* interstitial H near the interface of Al2O3 on As-terminated In0.5Ga0.5As(001), 1.6 Å into the In0.5Ga0.5As from interface 2, the lower As-terminated (001) face of In0.5Ga0.5As against Al2O3, bonded to 1 As at charge +1, bonded to 1 As at charge -1: hybrid DFT (HSE06) (remark: one site in one model; one charge is only metastable; not converged with the cell's size; this method missed its lab check; includes rebonding) mass-weighted structural difference between the equilibrium geometries in charge states +1 and -1 15.8 amu^½ Å
* beta-trisilicon tetranitride, Cd incorporated on the Si sublattice, net spin 2 μB at charge 0 and 1 μB at charge -1: DFT (r2SCAN) (remark: the spin is unsure) generalised configuration coordinate offset ΔQ between the 0 and -1 charge states 0.63 amu^½ Å, largest shift in atomic position between the relaxed 0 and -1 charge states 0.06 Å
* 4H-carborundum, carbon divacancy, on the quasi-cubic site of C and the quasi-cubic site of C, net spin 1 μB at charge -1 and 0 μB at charge -2: DD-r²SCAN generalised configuration coordinate offset ΔQ between the -1 and -2 charge states 2.03 amu^½ Å, largest shift in atomic position between the relaxed -1 and -2 charge states 0.25 Å
* interstitial H near the interface of SiO2 with the polar 4H-SiC faces, (0001) and (000-1), 4.1 Å into the amorphous SiO2 from interface 2, the C face, (000-1), of 4H-SiC against SiO2, bonded to 1 O at charge +1, bonded to 1 Si at charge -1: hybrid DFT (HSE06) (remark: one site in one model; this method missed its lab check; includes rebonding) mass-weighted structural difference between the equilibrium geometries in charge states +1 and -1 6.0 amu^½ Å
* baddeleyite-type hafnium dioxide, Pd incorporated on the Hf sublattice, net spin 1 μB at charge +1 and 0 μB at charge 0: hybrid DFT (HSE06) generalised configuration coordinate offset ΔQ between the +1 and 0 charge states 3.12 amu^½ Å, largest shift in atomic position between the relaxed +1 and 0 charge states 0.16 Å
* interstitial H near the interface of amorphous HfO2 on amorphous In3GaZn2O8, 3.6 Å into the amorphous In3GaZn2O8 from interface 2, bonded to 1 O at charge +1, bonded to 1 Ga + 1 In at charge -1: hybrid DFT (HSE06) (remark: one site in one model; one charge is only metastable; its depth differs with its charge; this method missed its lab check; includes rebonding) mass-weighted structural difference between the equilibrium geometries in charge states +1 and -1 10.9 amu^½ Å
* monoclinic gallia, Li incorporated on the Ga sublattice, on the Ga site with 4 O neighbours at a mean 1.84 Å, net spin 3 μB at charge +1 and 2 μB at charge 0, in a metastable form at charge 0: DD-r²SCAN (remark: the spin is unsure) generalised configuration coordinate offset ΔQ between the +1 and 0 charge states 2.43 amu^½ Å, largest shift in atomic position between the relaxed +1 and 0 charge states 0.17 Å
* elemental silicon, H interstitial next to substitutional Pd, net spin 1 μB at charge 0 and 0 μB at charge -1: DD-r²SCAN (remark: the spin is unsure) generalised configuration coordinate offset ΔQ between the 0 and -1 charge states 2.68 amu^½ Å, largest shift in atomic position between the relaxed 0 and -1 charge states 0.76 Å
* α-quartz SiO2 (P3221), As on Si's site next to a vacancy of O, net spin 1 μB at charge +2 and 0 μB at charge +1, in a metastable form at charge +1: DFT (r2SCAN) (remark: it has rearranged away from the named sites; an unsure charge correction) generalised configuration coordinate offset ΔQ between the +2 and +1 charge states 2.65 amu^½ Å, largest shift in atomic position between the relaxed +2 and +1 charge states 0.18 Å
* interstitial O near the interface of amorphous Al2O3 on bixbyite In2O3(001), 1.9 Å into the amorphous Al2O3 from interface 2, bonded to 2 Al + 1 In at charge +2, bonded to 4 Al at charge -2: hybrid DFT (HSE06) (remark: one site in one model; the glass itself may hold the carrier; the defect moves or rebonds away from this site; this method missed its lab check; includes rebonding) mass-weighted structural difference between the equilibrium geometries in charge states 0 and -2 17.3 amu^½ Å
* interstitial O near the interfaces of the HfO2/SiO2/Si(001) structure, 1.1 Å into the amorphous SiO2 from interface 1, the upper (001) face of Si against SiO2, bonded to 2 Si at charge 0, bonded to 2 Si at charge -2: hybrid DFT (HSE06) (remark: one site in one model; one charge is only metastable; the defect moves or rebonds away from this site; not converged with the cell's size; its depth differs with its charge; this method missed its lab check; includes rebonding) mass-weighted structural difference between the equilibrium geometries in charge states -1 and -2 22.6 amu^½ Å
* m-zirconium oxide, Ca incorporated on the Zr sublattice, net spin 1 μB at charge -1 and 0 μB at charge -2: hybrid DFT (HSE06) (remark: one charge is never the lowest (negative U)) generalised configuration coordinate offset ΔQ between the -1 and -2 charge states 2.46 amu^½ Å, largest shift in atomic position between the relaxed -1 and -2 charge states 0.17 Å
* alpha-Al2O3 (R-3c), Rh on Al's site, net spin 1 μB at charge -3 and 0 μB at charge -4: DFT (r2SCAN) (remark: one charge is never the lowest (negative U); an unsure charge correction) generalised configuration coordinate offset ΔQ between the -3 and -4 charge states 4.27 amu^½ Å, largest shift in atomic position between the relaxed -3 and -4 charge states 0.36 Å
* zincblende SiGe, Ge vacancy next to Sb incorporated on the Si sublattice, an ordered alloy, net spin 1 μB at charge 0 and 0 μB at charge -1: hybrid DFT (HSE06) (remark: the same atoms are lower as another defect; may be a broken-symmetry spin state; it has rearranged away from the named sites) generalised configuration coordinate offset ΔQ between the 0 and -1 charge states 9.40 amu^½ Å, largest shift in atomic position between the relaxed 0 and -1 charge states 0.66 Å
* bixbyite indium sesquioxide, Mo incorporated on the In sublattice, on the In site with 6 O neighbours at a mean 2.19 Å, net spin 1 μB at charge +2 and 2 μB at charge +1, in a metastable form at charge +2: HISS generalised configuration coordinate offset ΔQ between the +2 and +1 charge states 1.81 amu^½ Å, largest shift in atomic position between the relaxed +2 and +1 charge states 0.21 Å
* aluminium nitride, Al vacancy next to Y incorporated on the Al sublattice, net spin 1 μB at charge -2 and 0 μB at charge -3, in a metastable form at charge -3: hybrid DFT (HSE06) generalised configuration coordinate offset ΔQ between the -2 and -3 charge states 2.13 amu^½ Å, largest shift in atomic position between the relaxed -2 and -3 charge states 0.31 Å
* zinc(II) oxide, Ag incorporated on the Zn sublattice, net spin 2 μB at charge +1 and 1 μB at charge 0: HISS generalised configuration coordinate offset ΔQ between the +1 and 0 charge states 2.68 amu^½ Å, largest shift in atomic position between the relaxed +1 and 0 charge states 0.18 Å
* gallium(III) nitride, Ge incorporated on the N sublattice, net spin 1 μB at charge 0 and 0 μB at charge -1: DFT (r2SCAN) generalised configuration coordinate offset ΔQ between the 0 and -1 charge states 1.57 amu^½ Å, largest shift in atomic position between the relaxed 0 and -1 charge states 0.08 Å
* MgO (Fm-3m), P on O's site, net spin 1 μB at charge +2 and 2 μB at charge +1: DD-r²SCAN (remark: one charge is never the lowest (negative U)) generalised configuration coordinate offset ΔQ between the +2 and +1 charge states 5.08 amu^½ Å, largest shift in atomic position between the relaxed +2 and +1 charge states 0.78 Å
* an O vacancy near the interface of SiO2 on Si0.5Ge0.5(001) strained to Si, 0.7 Å into the amorphous SiO2 from interface 2, at a site bonded to 2 Si: hybrid DFT (HSE06) (remark: one site in one model; one charge is only metastable; this method missed its lab check; includes rebonding) mass-weighted structural difference between the equilibrium geometries in charge states +2 and 0 12.5 amu^½ Å
* interstitial O near the interface of amorphous Al2O3 on amorphous InGaZn4O7, 5.4 Å into the amorphous Al2O3 from interface 2, bonded to 1 O at charge +2, bonded to 4 Al at charge -2: hybrid DFT (HSE06) (remark: one site in one model; one charge is only metastable; the glass itself may hold the carrier; the defect moves or rebonds away from this site; its depth differs with its charge; this method missed its lab check; includes rebonding) mass-weighted structural difference between the equilibrium geometries in charge states 0 and -1 18.8 amu^½ Å
* Si2N2O (Cmc21), vacancy of N, net spin 0 μB at charge -1 and 1 μB at charge -2: DFT (r2SCAN) generalised configuration coordinate offset ΔQ between the -1 and -2 charge states 1.52 amu^½ Å, largest shift in atomic position between the relaxed -1 and -2 charge states 0.12 Å
* V_N defect in the interface region of SiO2 on GaN(1-100), 1.8 Å into the GaN from interface 2, at a site bonded to 4 Ga: hybrid DFT (HSE06) (remark: one site in one model; one charge is only metastable; the defect moves or rebonds away from this site; this method missed its lab check; includes rebonding) mass-weighted structural difference between the equilibrium geometries in charge states +1 and -1 15.2 amu^½ Å
* N vacancy near the interface of Si3N4 on the polar faces of GaN, 6.0 Å into the GaN from interface 2, the N face, (000-1), of GaN against Si3N4, at a site bonded to 4 Ga: hybrid DFT (HSE06) (remark: one site in one model; this method missed its lab check) mass-weighted structural difference between the equilibrium geometries in charge states +3 and +1 7.4 amu^½ Å
* diamond-cubic Ge (Fd-3m), Hg on Ge's site, net spin 2 μB at charge 0 and 1 μB at charge -1: hybrid DFT (HSE06) (remark: the spin is unsure; less sure for a partly filled level; depends on the cell's size) generalised configuration coordinate offset ΔQ between the 0 and -1 charge states 1.28 amu^½ Å, largest shift in atomic position between the relaxed 0 and -1 charge states 0.04 Å
* carbon (Fd-3m, No. 227), substitutional Be, net spin 2 μB at charge 0 and 1 μB at charge -1: DFT (r2SCAN) (remark: the spin is unsure) generalised configuration coordinate offset ΔQ between the 0 and -1 charge states 0.40 amu^½ Å, largest shift in atomic position between the relaxed 0 and -1 charge states 0.08 Å
* gallium(III) arsenide, Pt incorporated on the Ga sublattice, net spin 2 μB at charge +1 and 3 μB at charge 0: DFT (r2SCAN) (remark: the spin is unsure) generalised configuration coordinate offset ΔQ between the +1 and 0 charge states 1.66 amu^½ Å, largest shift in atomic position between the relaxed +1 and 0 charge states 0.06 Å